Calculated properties

Calculations on Ni₄Y₃LaO₁₀ (Pm) with PBEsol yield an aggregate shear-wave velocity VS of 3.217 km s⁻¹ and a Debye temperature from elastic wave velocities of 474.0 K.